A Ge dopant on a Zn site (Ge_Zn) in zinc-blende SZn (F4̄3m) (q = +2) was studied in r2SCAN (remark: such values missed their lab check, which had only other elements), where its initial-state contribution to the S 2p XPS binding-energy shift from the pristine crystal, averaged over 4 atoms 2.3 Å from the defect centre equals 1.74 eV and its initial-state contribution to the Zn 2p XPS binding-energy shift from the pristine crystal, averaged over 12 atoms 3.9 Å from the defect centre equals 0.89 eV.
Within r2SCAN, a Nb dopant on a Mo site complexed with an O dopant on a S site (Nb_Mo–O_S) in molybdenite (MoS₂) (P6₃/mmc) (polytype 2H, measured unit-cell dimensions, charge q = -1) (remark: such values missed their lab check, which had only other elements) is found to have an initial-state S 2p core-level shift ΔEB with respect to the perfect crystal for the atom at 2.4 Å from the defect centre of -0.75 eV, an initial-state contribution to the Mo 3d XPS binding-energy shift from the pristine crystal, averaged over 2 atoms 2.4 Å from the defect centre of -0.26 eV, an initial-state contribution to the S 2p XPS binding-energy shift from the pristine crystal, averaged over 2 atoms 2.7 Å from the defect centre of -0.74 eV, an initial-state contribution to the S 2p XPS binding-energy shift from the pristine crystal, averaged over 2 atoms 3.2 Å from the defect centre of -0.69 eV, an initial-state contribution to the Mo 3d XPS binding-energy shift from the pristine crystal, averaged over 2 atoms 3.4 Å from the defect centre of -0.48 eV and an initial-state contribution to the S 2p XPS binding-energy shift from the pristine crystal, averaged over 2 atoms 3.4 Å from the defect centre of -0.43 eV.